DFT results

| formula | symmetry | case | functional | remark | result | measured |
|---|---|---|---|---|---|---|
| CaCrO₄ (calcium chromate) | Imma | - | r²SCAN | - | formation energy -2.4 eV/atom | CaCrO4 (I41/amd): formation enthalpy = -337.1 kcal/mol, or -2.436 eV/atom |
| BaCuAs | P6₃/mmc | neutral As vacancy, 24-atom cell, chemical potentials of the pure elements | rMS-RPBEl | doubtful: it includes the strain energy of another functional's geometry | ΔEf 3.3 eV | - |
| MgTiCuIn | P4mm | - | r2SCAN+rVV10 | - | cell volume per atom 17 Å³ per atom | - |
| B3 beryllium telluride | - | - | LC-ωPBE | - | calculated band gap 6.9 eV | band gap = 2.8 eV (indirect) |